First-principles data

With HSEsol, we obtain for Cs<sub>2</sub>GeI<sub>4</sub>(100) surface (I4/mmm) (5.8 Å film) a CBM depth below vacuum of 3.09 eV. With HSE06, we obtain for AlAs<sub>6</sub>In<sub>5</sub>(10-10) surface (P31m) (6.4 Å film) a CBM depth below vacuum of 3.97 eV.